Simulation summary

compound & space group & case & theory & result \\
\hline
monoclinic OsSbTe(100) slab & P2$_{1}$/c & film 12.1 angstroms in thickness & r2SCAN meta-GGA & mean distance to the nearest neighbour 2.587 Å; distance between the film's outermost nuclei 10.19 Å; shortest distance between two atoms 2.519 Å \\
GdCd3 & P63/mmc & (10-10) surface, 11.4 Å film & DFT (PBEsol) & mean distance to the nearest neighbour 3.006 Å; distance between the film's outermost nuclei 9.062 Å; shortest distance between two atoms 2.959 Å \\
SrMg$_{6}$La$_{5}$ & - & (001) slab, around 8 Å thick, {110} surface in the parent cubic setting, substitutional Nd on the outermost La sites & DFT (PBEsol) & mean distance to the nearest neighbour 3.366 Å; height between the outermost atoms 5.515 Å; distance from a replaced site to the nearest atom of the rest of the film 3.343 Å \\
monoclinic PtGeSb(010) slab & P2$_{1}$/c & film 9.7 angstroms in thickness & r2SCAN meta-GGA & mean distance to the nearest neighbour 2.512 Å; distance between the film's outermost nuclei 8.402 Å; shortest distance between two atoms 2.401 Å \\
cubic ZrAgZn$_{2}$(110) slab & Fm$\bar{3}$m & film 4.5 angstroms in thickness & r2SCAN meta-GGA & mean distance to the nearest neighbour 2.776 Å; distance between the film's outermost nuclei 3.076 Å; shortest distance between two atoms 2.740 Å \\
Au$_{4}$Si & - & (110) slab, ~8 Å thick, outermost Au replaced by Ag & DFT (PBEsol) & mean distance to the nearest neighbour 2.457 Å; height between the outermost atoms 6.845 Å; distance from a replaced site to the nearest atom of the rest of the film 2.535 Å \\
Pr2NBi & P4/nmm & (100) surface, 4.6 Å film & DFT (PBEsol) & mean distance to the nearest neighbour 2.417 Å; distance between the film's outermost nuclei 2.516 Å; shortest distance between two atoms 2.161 Å \\
ZrW4Mo5 & P4/mmm & (110) surface, 8.9 Å film & r2SCAN meta-GGA & mean distance to the nearest neighbour 2.661 Å; distance between the film's outermost nuclei 7.053 Å; shortest distance between two atoms 2.612 Å \\
monoclinic Ba$_{2}$PdGa$_{2}$(001) slab & C2/m & film 10.6 angstroms in thickness & DFT (PBEsol) & mean distance to the nearest neighbour 2.846 Å; distance between the film's outermost nuclei 8.357 Å; shortest distance between two atoms 2.515 Å \\
WPt5Zn4 & P4/mmm & (101) surface, 5.5 Å film & DFT (PBEsol) & mean distance to the nearest neighbour 2.555 Å; distance between the film's outermost nuclei 6.581 Å; shortest distance between two atoms 2.530 Å \\
SrCuO$_{2}$ & - & (100) slab, ~9 Å thick, outermost Cu replaced by Ni & DFT (PBEsol) & mean distance to the nearest neighbour 1.995 Å; height between the outermost atoms 7.354 Å; distance from a replaced site to the nearest atom of the rest of the film 1.820 Å \\
rhombohedral SrAu$_{2}$Cu(10$\bar{1}$0) slab & R$\bar{3}$m & film 5.1 angstroms in thickness & r2SCAN meta-GGA & mean distance to the nearest neighbour 2.692 Å; distance between the film's outermost nuclei 4.391 Å; shortest distance between two atoms 2.538 Å \\